Simulation summary

When diffusion of the interstitial H along the Σ3 (111)[1-10] symmetric tilt grain boundary in CsCl-type NiAl is calculated with PBEsol (remark: not checked against measurements), the segregation energy from the same defect in bulk NiAl (negative if bound) is -0.61 eV.